| Compound | System | Functional | Remark | log₁₀ of the net reaction rate per surface site (s⁻¹) at 150 °C, side reactions ignored | log₁₀ of the net reaction rate per surface site (s⁻¹) at 250 °C, side reactions ignored | log₁₀ of the net reaction rate per surface site (s⁻¹) at 350 °C, side reactions ignored | log₁₀ of the net reaction rate per surface site (s⁻¹) at 450 °C, side reactions ignored |
|---|---|---|---|---|---|---|---|
| amorphous HfO2 with 6.7 × 10¹⁴ F atoms/cm² | reaction MoO2Cl2 → MoO2Cl* + Cl* (with one of the surface's O pulled off it and onto the Mo in the product's settled form), 1.19 nm² cell, gas at 10 Pa | transition-state theory on optB88-vdW//r²SCAN+rVV10 | r2SCAN+rVV10 missed its lab check on sticking probabilities; includes a rearrangement of the surface; one patch of a glass that a learned potential made; the product can fall back, so it assumes a further step that takes 1 s; the slab has a lower form | 4.3 | 3.1 | 0.5 | -1.3 |